compound & space group & system & method & remark & result \\
\hline
clean (100) surface of NiO & - & etch step CH3Cl(g) → CH3 (on 1 Ni) + Cl (on 1 Ni) (CH3Cl breaking its C-Cl bond), cell area 1.38 nm² & RPBE//r2SCAN+rVV10 & not checked against measurements; a structure isn't fully relaxed; its electronic state is in doubt; no Hubbard U & activation barrier (from the adsorbed state) 1.50 eV; transition-state energy (relative to the separated reactants) 1.64 eV; reverse barrier 1.40 eV; overall barrier (largest rise from any state to a later one) 1.64 eV \\
pair of neutral Sr and Tl atoms in vacuum & - & μ < 0 if Tl is δ−, lowest-energy electronic solution found & scalar-relativistic r2SCAN & - & dipole moment (2.4 Å apart) -3.47 D; dipole moment (2.6 Å apart) -4.22 D; dipole moment (2.8 Å apart) -4.86 D; dipole moment (3 Å apart) -2.12 D \\
asymmetric 61.9° grain boundary (1 -5 5)/(-7 -1 1) (Σ17) in fluorite PtAl2 & - & - & r2SCAN + Landauer transport & this method missed its lab check on pure metals' clean boundaries; may depend on the cell's size; a form of nearly equal energy has another resistance & specific resistance 1.31 fΩ m²; mean electron reflection probability (incident from the (1 -5 5) grain) 53.5 %; mean electron reflection probability (incident from the (-7 -1 1) grain) 55.3 %; Landauer conductance per area 0.4163 ×10¹⁵ S/m² \\
amorphous ternary oxide containing gallium and zinc in a mole ratio of 1 to 2 & - & O atom (bonded to 1 Ga and 3 Zn at 1.84 to 2.12 Å), undefected host, quenched structure no. 2 & HSE06 on r2SCAN geometries & such values missed their lab check; a learned potential made the glass & quadrupole coupling C_Q of ¹⁷O -4.39 MHz \\
Ti$_2$N & P4$_2$/mnm & Co$_{i}$ center & r2SCAN & - & magnetic moment of Co 0.0 μB; relaxation volume 9.3 Å³; shortest Co-Ti distance 2.15 Å; shortest Co-N distance 2.60 Å \\
aqueous cleavage of the Si-O bond of SiF2-O in the ring SiF2O(SiH2O)2 (a cluster model of strained SiO2) by water (helped by H3PO4) & - & 3 additional explicit H₂O, etchant at 1 mol L⁻¹, associative reaction path & r2SCAN-D4/SMD//B3LYP-D4 & this method missed its lab check & Gibbs energy of the reactant complex relative to the separated reactants (25 °C) 17.6 kJ/mol; Gibbs energy of the first transition state relative to the separated reactants (Si-O forms, 25 °C) 47.1 kJ/mol; Gibbs energy of the first intermediate relative to the separated reactants (adduct, 25 °C) 30.0 kJ/mol; Gibbs energy of the second intermediate relative to the separated reactants (adduct, 25 °C) 33.9 kJ/mol; Gibbs energy of the product complex relative to the separated reactants (25 °C) 3.0 kJ/mol \\
dissociative electron attachment to gas-phase VO producing V⁻ and O & - & - & CCSD(T)//ωB97X-D3(BJ) & not checked against measurements; some of this molecule's thresholds have a large triples correction & thermochemical threshold energy at 0 K 6.12 eV \\
In dangling bond (backed by two As and two O) near the interface of Al2O3 on In-terminated InAs(001) & - & 1.0 Å into the InAs from interface 1, the upper cation-terminated (001) face of InAs against Al2O3, total charge 0, reaction: In• + H2 → In-H + H & RPBE + transition-state theory with a kT/h prefactor & one path at one site in one model; the released atom ends up bonded, not free; may include a change elsewhere in the stack; a carrier stays in the bands, so the reacting atoms have another charge; not checked against measurements & log10 of the zero-point-corrected forward rate per second (at 125 °C) -12.7; log10 of the zero-point-corrected forward rate per second (at 400 °C) -2.0; log10 of the zero-point-corrected reverse rate per second (at 125 °C) 7.5; log10 of the zero-point-corrected reverse rate per second (at 400 °C) 9.9 \\